{"compound": "orthorhombic Bi₂PbTiO₆", "space_group": "Pmm2", "method": "PBEsol", "enthalpy of formation [eV/atom]": -1.70}
{"compound": "monoclinic Y₃Sc₄AlN₈", "space_group": "Pm", "method": "r2SCAN", "remark": "doubtful: it includes the strain energy of another functional's geometry", "enthalpy of formation [eV/atom]": -1.93}
{"compound": "cubic AlAgO₃", "space_group": "Pm3̄m", "method": "PBEsol", "remark": "doubtful", "enthalpy of formation [eV/atom]": -0.03}
{"compound": "tetragonal Sn₂SrCaTi₄O₁₂", "space_group": "I4/mmm", "method": "MACE-MPA-0 (machine-learned potential)", "enthalpy of formation [eV/atom]": -2.82}
{"compound": "NbWAl10", "space_group": "P312", "method": "PBE", "enthalpy of formation [eV/atom]": -0.19}
{"compound": "BiSbSeTe2", "space_group": "C2/m", "system": "C2/m order with 67% unlike pairs", "method": "LAK", "remark": "doubtful: it includes the strain energy of another functional's geometry", "enthalpy of formation [eV/atom]": -0.11}
{"compound": "hexagonal Na₆CTe", "space_group": "P6̄m2", "method": "revTPSS", "remark": "doubtful: it includes the strain energy of another functional's geometry", "enthalpy of formation [eV/atom]": 0.14}
{"compound": "theta-dinickel silicide", "space_group": "P6₃/mmc", "observed": "Ni2Si (Pnma): formation enthalpy = -33.6 kcal/mol (298 K)", "method": "PBEsol", "remark": "doubtful: it includes the strain energy of another functional's geometry", "enthalpy of formation [eV/atom]": -0.56}
{"compound": "rhombohedral Cr₂AlNbSe₆", "space_group": "R3", "method": "rSCAN", "remark": "doubtful: it includes the strain energy of another functional's geometry", "enthalpy of formation [eV/atom]": -0.80}
{"compound": "monoclinic Y₄O₄SeTe", "space_group": "C2/m", "method": "MACE-MPA-0 (machine-learned potential)", "remark": "doubtful: it includes the strain energy of another functional's geometry", "enthalpy of formation [eV/atom]": -3.08}
{"compound": "rhombohedral MgHgZn₃Se₅", "space_group": "R3m", "method": "PBE+D3", "remark": "doubtful: the cell isn't fully relaxed", "enthalpy of formation [eV/atom]": -0.69}
{"compound": "hexagonal Na₂VCS", "space_group": "P6̄m2", "method": "r2SCAN", "remark": "doubtful: it includes the strain energy of another functional's geometry", "enthalpy of formation [eV/atom]": -0.05}
{"compound": "ReSSe", "space_group": "R3m", "method": "r²SCAN+rVV10", "remark": "doubtful: it includes the strain energy of another functional's geometry", "enthalpy of formation [eV/atom]": -0.24}
{"compound": "orthorhombic ZrGeO₄ (zirconium germanate)", "space_group": "Cmmm", "method": "r2SCAN", "remark": "doubtful: it includes the strain energy of another functional's geometry", "enthalpy of formation [eV/atom]": -2.70}
{"compound": "L12 Ni₃Pd", "method": "PBE", "enthalpy of formation [eV/atom]": 0.03}
{"compound": "Sc3PbC", "space_group": "Pm-3m", "method": "RPBE", "enthalpy of formation [eV/atom]": -0.70}